With PBEsol, we obtain for SrSi [Cmcm] (on the lattice of CaSi) a mean distance to the closest neighbouring atom of 2.725 Å and an avg. NN distance at the Sr site (15 neighbors) of 3.437 Å.
Measurements on Y (P63/mmc) find a band gap of 0 eV (α, a metal, no gap). With AM05, we obtain for hcp Y [P63/mmc] a computed bandgap energy of 0.00 eV.
With r2SCAN, we obtain for MoTaN₂ [P6̄m2] a volume per atom of 10.4 A^3/atom.
With WC, we obtain for Al₃Ti [P4/mmm] a mean density of states in a window of roughly ±0.2 eV centred on EF of 0.750 states/eV per atom and a Fermi-surface average of vF of 3.848 10⁵ m/s.
With PBEsol, we obtain for GaScN₂ [R3̄m] a C33 of 427.9 GPa, a C44 of 84.71 GPa, a polycrystalline Poisson's ratio ν (Hill average) of 0.292, a longitudinal wave velocity of the polycrystalline aggregate of 7.914 km s⁻¹, an isotropic aggregate VS of 4.290 km s⁻¹ and an elastic Debye temperature θD of 655.6 K.
Calculations on rock-salt PbSe (under biaxial strain of +0.75% in the (001) plane) with PBEsol yield an E(ε) − E(0) of 1.379 meV per atom and an average in-plane normal stress (+ tensile, − compressive) of 1.054 GPa.
With PBEsol, we obtain for RuZr₂N [P6₃/mmc] a mean density of states in a window of roughly ±0.2 eV centred on EF of 0.406 states/eV per atom, a Hill-averaged shear modulus GH of 85.06 GPa, a modulus of elasticity (Hill average) of 224.2 GPa, a C11 of 339.2 GPa, a C12 of 115.8 GPa and a C13 of 139.0 GPa.
With PBEsol, we obtain for SnN₃ [R3̄m] a density ρ of 6.107 g/cm3, a mean distance to the closest neighbouring atom of 1.673 Å, a unit cell dimension a of 6.428 Å, a lattice constant c of 7.328 Å and an avg. NN distance at the N site (2 neighbors) of 1.439 Å.
Calculations on Zn₂Li₂AsP [P4̄m2] (periodic 2/2 multilayer) with PBEsol yield a volume per atom of 16.1 A^3/atom.
With r2SCAN+rVV10, we obtain for YB₆ [Pm3̄m] (remark: doubtful: it includes the strain energy of another functional's geometry) a formation energy from the elements of -0.47 eV/atom.
Calculations on hexagonal La₂O₂S (+2.4% (0001) biaxial strain, out-of-plane dimension fixed) with HSE06@PBE yield a computed bandgap energy of 4.41 eV.
Calculations on Al₂CuNi [P4/mmm] with LDA yield a mean density of states in a window of roughly ±0.2 eV centred on EF of 0.214 states/eV per atom and a Fermi-surface average of vF of 9.540 10⁵ m/s.